Calculations on Mg2HfN2 (P-3m1) with r2SCAN+rVV10 yield a crystallographic density D_x of 6.35 g/cm³, a decomposition energy (negative if stable) of 115 meV atom⁻¹, a cohesion energy of 5.26 eV per atom and a N(E_F) of 0.18 per eV per atom. With HSE06 hybrid DFT, we obtain for CoCu16La7O32 (P1) a crystallographic density D_x of 6.47 g/cm³ and a decomposition energy (negative if stable) of 53 meV atom⁻¹. With r2SCAN+rVV10, we obtain for ZnCd2Te3 (Cc) a crystallographic density D_x of 5.77 g/cm³, a decomposition energy (negative if stable) of 4 meV atom⁻¹ and a cohesion energy of 2.49 eV per atom. Calculations on Y4C5 (P2/m) with r2SCAN meta-GGA yield a crystallographic density D_x of 4.77 g/cm³, a decomposition energy (negative if stable) of -2 meV atom⁻¹, a cohesion energy of 6.53 eV per atom and a N(E_F) of 0.28 per eV per atom. Calculations on Cu8Mn (I4/mmm) with r2SCAN+rVV10 yield a crystallographic density D_x of 8.90 g/cm³, a decomposition energy (negative if stable) of 22 meV atom⁻¹, a cohesion energy of 4.06 eV per atom and a N(E_F) of 0.37 per eV per atom. Calculations on Ag24Sb7CS32 (Cm) with r2SCANh yield a crystallographic density D_x of 4.96 g/cm³ and a decomposition energy (negative if stable) of 38 meV atom⁻¹. With r2SCAN meta-GGA, we obtain for ZrGeTe3 (R-3) a crystallographic density D_x of 5.81 g/cm³, a decomposition energy (negative if stable) of 149 meV atom⁻¹ and a cohesion energy of 3.80 eV per atom. With r2SCAN+rVV10, we obtain for Co2MnSe4 (C2/m) a crystallographic density D_x of 6.52 g/cm³, a decomposition energy (negative if stable) of 40 meV atom⁻¹, a cohesion energy of 3.94 eV per atom and a N(E_F) of 0.20 per eV per atom. Calculations on Ca8Zn7BeO16 (Cm) with r2SCANh yield a crystallographic density D_x of 4.66 g/cm³ and a decomposition energy (negative if stable) of 58 meV atom⁻¹. Calculations on Y5ZrNbO12 (P1) with r2SCAN meta-GGA yield a crystallographic density D_x of 5.42 g/cm³, a decomposition energy (negative if stable) of -7 meV atom⁻¹ and a cohesion energy of 7.26 eV per atom. Calculations on ZnTa8 (I4/mmm) with r2SCAN+rVV10 yield a crystallographic density D_x of 15.97 g/cm³, a cohesion energy of 7.59 eV per atom and a N(E_F) of 0.88 per eV per atom. With r2SCAN meta-GGA, we obtain for V8InY7O32 (I-4) a crystallographic density D_x of 4.90 g/cm³, a decomposition energy (negative if stable) of 29 meV atom⁻¹ and a cohesion energy of 6.46 eV per atom. With r2SCAN+U, we obtain for NbCuO3 (R3c) a crystallographic density D_x of 6.08 g/cm³ and a decomposition energy (negative if stable) of 53 meV atom⁻¹. Calculations on CuTe8S7O32 (P1) with r2SCAN meta-GGA yield a crystallographic density D_x of 4.01 g/cm³, a decomposition energy (negative if stable) of 131 meV atom⁻¹ and a cohesion energy of 3.82 eV per atom. With r2SCAN meta-GGA, we obtain for Ta3Al2C (P4132) a crystallographic density D_x of 11.51 g/cm³, a decomposition energy (negative if stable) of -3 meV atom⁻¹, a cohesion energy of 6.94 eV per atom and a N(E_F) of 0.28 per eV per atom. With OFR2, we obtain for Pt2Ge3 (Pnma) a crystallographic density D_x of 11.64 g/cm³ and a N(E_F) of 0.23 per eV per atom. Calculations on ZnBa3Ge2 (Pnma) with r2SCAN+rVV10 yield a crystallographic density D_x of 5.17 g/cm³, a decomposition energy (negative if stable) of 53 meV atom⁻¹, a cohesion energy of 3.33 eV per atom and a N(E_F) of 0.10 per eV per atom. Calculations on potassium plumbite (P-1) with r2SCAN+rVV10 yield a crystallographic density D_x of 4.84 g/cm³, a decomposition energy (negative if stable) of -8 meV atom⁻¹ and a cohesion energy of 3.57 eV per atom. With r2SCAN+rVV10, we obtain for sodium thioarsenate (I-43m) (treated as non-magnetic) a crystallographic density D_x of 2.65 g/cm³ and a cohesion energy of 3.27 eV per atom. Calculations on silver indium sulfide (P3m1) with r2SCAN meta-GGA yield a crystallographic density D_x of 5.49 g/cm³, a decomposition energy (negative if stable) of 31 meV atom⁻¹ and a cohesion energy of 3.33 eV per atom. When AgInS2 (chalcopyrite, I-42d) is measured, the density is 5 g/cm³ (low-temperature form). With DFT (PBEsol), we obtain for TaTi2C3 (Pnma) a crystallographic density D_x of 8.42 g/cm³, a decomposition energy (negative if stable) of -1 meV atom⁻¹ and a N(E_F) of 0.26 per eV per atom. With r2SCAN+rVV10, we obtain for TlSbCl4 (P2_1/c) a crystallographic density D_x of 4.43 g/cm³, a decomposition energy (negative if stable) of 22 meV atom⁻¹ and a cohesion energy of 2.84 eV per atom. Calculations on minrecordite CaZnC2O6 with r2SCAN meta-GGA yield a crystallographic density D_x of 3.50 g/cm³, a decomposition energy (negative if stable) of 1 meV atom⁻¹ and a cohesion energy of 5.59 eV per atom. As measured, it has a density of 3.45 g/cm³ (minrecordite, dolomite type, specific gravity). Calculations on CdCu2SiSe3S (Cm) with r2SCAN+rVV10 yield a crystallographic density D_x of 5.25 g/cm³, a decomposition energy (negative if stable) of 7 meV atom⁻¹ and a cohesion energy of 3.70 eV per atom. Calculations on V3BaO8 (P2_1/m) with r2SCAN+U yield a crystallographic density D_x of 4.29 g/cm³ and a decomposition energy (negative if stable) of -16 meV atom⁻¹. With r2SCAN meta-GGA, we obtain for Bi3Gd (P6_3/mmc) a crystallographic density D_x of 10.70 g/cm³, a decomposition energy (negative if stable) of 169 meV atom⁻¹, a cohesion energy of 3.09 eV per atom and a N(E_F) of 0.56 per eV per atom. With r2SCAN+D4, we obtain for Hg2AgF3 (C2/m) a crystallographic density D_x of 9.34 g/cm³ and a decomposition energy (negative if stable) of 49 meV atom⁻¹. With r2SCAN meta-GGA, we obtain for CdSr2O3 (Immm) a crystallographic density D_x of 5.93 g/cm³, a decomposition energy (negative if stable) of 22 meV atom⁻¹ and a cohesion energy of 4.58 eV per atom. Calculations on CdBeSe2 (I-42d) with r2SCAN meta-GGA yield a crystallographic density D_x of 5.23 g/cm³, a decomposition energy (negative if stable) of 29 meV atom⁻¹ and a cohesion energy of 3.30 eV per atom. With r2SCAN meta-GGA, we obtain for VNb2C2 (C2/c) a crystallographic density D_x of 7.04 g/cm³, a decomposition energy (negative if stable) of 59 meV atom⁻¹, a cohesion energy of 7.14 eV per atom and a N(E_F) of 0.52 per eV per atom. Calculations on CaGeSe2 (Pm) with r2SCAN+rVV10 yield a crystallographic density D_x of 4.49 g/cm³, a decomposition energy (negative if stable) of 37 meV atom⁻¹ and a cohesion energy of 4.17 eV per atom. With r2SCAN+U, we obtain for V3CrO6 (P1) a crystallographic density D_x of 4.98 g/cm³ and a decomposition energy (negative if stable) of 6 meV atom⁻¹.